Computed values

1. amorphous phase of InGaZnO4 (270 K/ps quench), O atom (bonded to 1 In, 1 Ga and 1 Zn; 3.13 Å from the defect) at an O vacancy (charge +2; the missing O was bonded to 2 In and 2 Zn; nearest metals Zn at 1.6 Å, Zn at 1.9 Å, In at 2.5 Å, In at 2.6 Å and Ga at 3.0 Å): r2SCAN meta-GGA (remark: such values missed their lab check; a learned potential made the glass; includes a lasting rearrangement of the glass) C_Q(¹⁷O) 5.72 MHz, η (EFG) 0.21